Computed values

According to DFT (r2SCAN), MgSn₃PbSe₅ (Cm, No. 8) (remark: doubtful: the gap is so narrow that the bands may be inverted) has an electron effective mass of 0.23 m_e.

At the r²SCAN0 level, Ni substituting for Cu in 2H-YCuO₂ (1 in 8) shows a theoretical energy of the lowest unoccupied state relative to the highest occupied state of 3.260 eV, a net μ_spin per cell of 1 μB and a maximum local spin moment of 0.989 μB.

At the hybrid DFT (HSE06) level, a neutral Te self-interstitial in MgCd₂Se₂Te (P3m1, No. 156) (24-atom cell) shows a theoretical width of the largest electronic gap close to E_F of 1.748 eV and a theoretical energy of the lowest unoccupied state relative to the highest occupied state of 1.748 eV.

At the MACE-MPA-0 (machine-learned potential) level, Zr₂MoCu (P4/mmm, No. 123) shows a minimum optical phonon frequency ω_min at the Γ point (imaginary modes negative) of 80.00 cm-1.

At the DFT (r2SCAN) level, a (010) slab of SrV₂O₆ (C2/m, No. 12) (3.6 Å film) shows an average nearest-neighbor distance of 1.780 Å, a film thickness (nucleus to nucleus) of 2.343 Å and a min. internuclear distance of 1.670 Å.

At the DFT (r2SCAN) level, a (101̄0) slab of Y₃RhAl₃Sn₂ (P6̄2m, No. 189) (12.4 Å film) shows an average nearest-neighbor distance of 2.778 Å, a film thickness (nucleus to nucleus) of 10.92 Å and a min. internuclear distance of 2.627 Å.

At the DFT (LDA) level, Si substituting for Sn (site 1 of 2) in SnGe (P-4m2) (1 in 16) shows a substitution energy of 0.13 eV.

At the DFT (r2SCAN) level, Au substituting for Hg in Cd2Hg2SeTe3 (Pmm2) (1 in 8) shows a substitution energy of 0.88 eV.

At the PET-OMat-S+D3(BJ) (machine-learned potential) level, Co substituting for As (site 1 of 2) in monoclinic As2Se3 (P21/c) (1 in 16) (remark: doubtful: it relaxed to a cell whose proportions differ from the given one's by over 8%) shows a substitution energy of 0.91 eV.

According to hybrid DFT (HSE06), Au2In (I4/mmm) has a density of states N(E) averaged over approximately E_F ± 0.4 eV of 0.288 states/eV per atom.

At the PBEsol+DMFT level, Ta3W4Cr (P4/mmm) shows a theoretical band-gap energy of 0.00 eV.

At the DFT-PBEsol level, CsRbTlSb (Imm2, No. 44) shows a theoretical band-gap energy of 0.00 eV.

At the hybrid DFT (HSE06) level, a (101̄1) slab of Nb₆Ni₇ μ phase (8.2 Å film) shows a theoretical band-gap energy of 0.00 eV.

At the r²SCAN+D3(BJ) level, a neutral Se-on-Pt antisite (site 1 of 4) in TiPt₄S₃Se₇ (P3m1, No. 156) (45-atom cell) shows a mean outward relaxation of the nearest neighbours around the defect of 0.120 Å and a largest atomic shift in the host crystal of 0.164 Å.

According to hybrid DFT (HSE06), a neutral vacancy on the Se sublattice in Pb₂SnSe₂Te (P3̄m1, No. 164) (24-atom cell) has a theoretical energy of the lowest unoccupied state relative to the highest occupied state of 0.147 eV.

At the PBEsol+U level, SbVO₄ (I4₁md, No. 109) shows a maximum local spin moment of 1.899 μB.